First-principles data

[HSE06 hybrid DFT] Mg3Zr2TaZn3Sn3 in P-1, P-1 order with 56% unlike pairs: electronic density of states near the Fermi level (within about 0.4 eV) = 0.355 states/eV per atom